First-principles data

Calculations on Sr3Ga4Si2 (C2/m) with r²SCAN yield a 4s-projected electron count per Ga site in the occupied bands of 1.1, an occupied Ga 4s band center relative to the Fermi level of -7.20 eV, a 4p-projected electron count per Ga site in the occupied bands of 2.7, an occupied Ga 4p band center relative to the Fermi level of -2.78 eV, a 3p-projected electron count per Si site in the occupied bands of 3.3 and an occupied Si 3p band center relative to the Fermi level of -2.92 eV.
With r²SCAN, we obtain for orthorhombic intermetallic ScWMo (Imma, no. 74) a cell volume per atom of 18.2 Å³/atom.
With r²SCAN, we obtain for tetragonal lanthanum platinum copper germanide (LaPtCuGe2) (P4/nmm, no. 129) a 3d-projected electron count per Cu site in the occupied bands of 9.7, an occupied Cu 3d band center relative to the Fermi level of -3.21 eV, a 4s-projected electron count per Ge site in the occupied bands of 1.4, an occupied Ge 4s band center relative to the Fermi level of -8.85 eV, a 4p-projected electron count per Ge site in the occupied bands of 2.9 and an occupied Ge 4p band center relative to the Fermi level of -3.31 eV.
Calculations on monoclinic manganese scandium nitride (MnScN2) (C2/m, no. 12) with r²SCAN yield an effective mass of electrons of 0.78 m₀.
Calculations on monoclinic C16H12N8PdPtS4 (C2/m, no. 12) with r²SCAN+rVV10 yield a 2p-projected electron count per N site in the occupied bands of 3.3, a VBM-referenced center of mass of the occupied N 2p partial DOS of -5.44 eV, a 1s-projected electron count per H site in the occupied bands of 0.6, a VBM-referenced center of mass of the occupied H 1s partial DOS of -7.41 eV, a 3p-projected electron count per S site in the occupied bands of 4.2 and a VBM-referenced center of mass of the occupied S 3p partial DOS of -3.28 eV.
With r²SCAN shifted to the HSE06 gap, we obtain for monoclinic K3AsF6 (P21/c, no. 14) a static refractive index n(0) of 1.53, an electronic part of the relative permittivity (εel) of 2.33, a refractive index n (λ = 589 nm) of 1.55, a long-wavelength birefringence of 0.005, a Δn(589 nm) of 0.006 and an Abbe coefficient of 39.
Calculations on rhombohedral sodium thallium lanthanum bromide (Na2TlLaBr6) (R3, no. 146) with r²SCAN shifted to the HSE06 gap+SOC yield a threshold energy for direct absorption of 1 per micrometer of 4.82 eV, a theoretical offset of the absorption onset above the band gap of 0.10 eV, a threshold energy for direct absorption of 10 per micrometer of 5.25 eV, a direct absorption coefficient at 589 nm of 0.00 per μm and a maximum theoretical PV efficiency for a 0.5-micrometer-thick absorber (direct absorption only) of 0.0 %.
Calculations on triclinic C7H10BrNO4S (P-1, no. 2) with HSE yield a theoretical band-gap energy of 4.97 eV.
Calculations on rhombohedral potassium zinc scandium fluoride (K2Zn3ScF12) (R-3m, no. 166) with r²SCAN yield an ε2^inter(3 eV) of 0.14 and an ε2^inter(5 eV) of 0.06.
Calculations on orthorhombic intermetallic Ba6Ag5Au (Cmmm, no. 65) with r²SCAN yield a Ba 5d projected DOS at the Fermi level (states/eV per Ba atom) of 1.24, an Ag 4d projected DOS at the Fermi level (states/eV per Ag atom) of 0.037 and an Au 5d projected DOS at the Fermi level (states/eV per Au atom) of 0.059.
With r²SCAN, we obtain for hexagonal intermetallic BaPt3In2 (P6/mmm, no. 191) a 5p-projected electron count per Ba site in the occupied bands of 5.9, an occupied Ba 5p band center relative to the Fermi level of -13.75 eV, a 5d-projected electron count per Pt site in the occupied bands of 9.1, an occupied Pt 5d band center relative to the Fermi level of -3.19 eV, a 5s-projected electron count per In site in the occupied bands of 1.2 and an occupied In 5s band center relative to the Fermi level of -6.35 eV.
Calculations on rhombohedral intermetallic Hf3Fe8Ir (R3m, no. 160) with r²SCAN yield a m(Ir) of 0.81 Bohr magnetons.